intermetallic HfTi₈ (space group Amm2, #38) (+2% biaxial strain in the (001) plane) was studied in DFT-PBEsol, where its cell parameter a equals 2.883 Å, its b equals 4.644 Å, its length of lattice vector c equals 23.37 Å, its density equals 5.960 g/cm3, its mean nearest-neighbour (NN) spacing equals 2.684 Å and its shortest Hf–X distance (X in the first shell) equals 2.664 Å.

Na3ScCl6 (space group P21/c) (-1.6% biaxial strain in the (001) plane) was studied in DFT-PBE, where its cell parameter a equals 6.676 Å, its b equals 7.091 Å, its length of lattice vector c equals 12.26 Å, its density equals 2.241 g/cm3, its mean nearest-neighbour (NN) spacing equals 2.587 Å and its shortest Cl–X distance (X in the first shell) equals 2.481 Å.

In experiments on unstrained Cu4Al3 (ζ), the density is 5.6 g/cm³. Within DFT-r2SCAN, intermetallic Cu₄Al₃ (space group C2/m, #12) (-1% biaxial strain in the (001) plane) is found to have a cell parameter a of 8.404 Å, a b of 2.711 Å, a length of lattice vector c of 7.831 Å, a density of 6.255 g/cm3, a mean nearest-neighbour (NN) spacing of 2.519 Å and a shortest Cu–X distance (X in the first shell) of 2.482 Å.

Within DFT-PBE, Ga₆N₅P (space group Cm, #8) (+2% biaxial strain in the (001) plane) is found to have a cell parameter a of 12.58 Å, a b of 3.397 Å, a length of lattice vector c of 7.840 Å, a density of 5.353 g/cm3, a mean nearest-neighbour (NN) spacing of 2.020 Å and a shortest N–X distance (X in the first shell) of 1.975 Å.

Within DFT-r2SCAN, La2YSc3O9 (space group P3m1) is found to have a cell parameter a of 3.650 Å, a length of lattice vector c of 17.20 Å, a density of 5.402 g/cm3 and a mean nearest-neighbour (NN) spacing of 2.227 Å.

Within DFT-PBE, La3TiAl2O9 (space group P4/mmm) (+2% uniaxial strain along [110]) is found to have a cell parameter a of 3.895 Å, a length of lattice vector c of 11.53 Å, a density of 6.293 g/cm3, a mean nearest-neighbour (NN) spacing of 2.074 Å, a shortest La–X distance (X in the first shell) of 2.707 Å and a maximum distance from La to its first-shell neighbors of 2.788 Å.

Within DFT (LDA), Mn2ZrTiO6 (space group R3) (+1.5% biaxial strain in the (0001) plane) is found to have a cell parameter a of 5.258 Å, a length of lattice vector c of 13.71 Å, a density of 5.235 g/cm3, a mean nearest-neighbour (NN) spacing of 1.984 Å, a shortest Ti–X distance (X in the first shell) of 1.902 Å and a maximum distance from Ti to its first-shell neighbors of 2.073 Å.

Within DFT-PBEsol, magnesium lanthanum sulfide (MgLa₂S₄) (space group Fd-3m, #227) (at 3 GPa) is found to have a cell parameter a of 11.35 Å, a density of 3.911 g/cm3, a mean nearest-neighbour (NN) spacing of 2.575 Å, a shortest La–X distance (X in the first shell) of 2.827 Å, a maximum distance from La to its first-shell neighbors of 2.827 Å and a volumetric change of -4.601 %.